BaPtAuBi2, (100) film, about 10 Å thick (on the ordered crystal's own axes); HSE06; electronic density of states near the Fermi level (within about 0.2 eV) 0.360 states/eV per atom
tetragonal Mg2PdBi(110) (No. 123), 7.0 Å film; MS-PBEl; electronic density of states near the Fermi level (within about 0.2 eV) 0.282 states/eV per atom
tetragonal Zr4NbC4 (No. 87); HSE12s; electronic density of states near the Fermi level (within about 0.2 eV) 0.426 states/eV per atom
hexagonal ZrNbW2N4(11-20) (No. 187), 7.3 Å film; rMS-RPBEl; electronic density of states near the Fermi level (within about 0.2 eV) 0.498 states/eV per atom